{"compound": "Ga2NP", "space_group": "P3m1", "system": "(11-20) surface, 3.6 Å film", "method": "DFT (LDA)", "remark": "doubtful: it includes the strain energy of another functional's geometry", "surface energy per unit area [J/m²]": 0.6}
{"compound": "AlAs3Ga2", "space_group": "P2", "method": "DFT-PBE", "lattice constant a [Å]": 5.763, "length of lattice vector b [Å]": 5.760, "lattice parameter c [Å]": 9.089}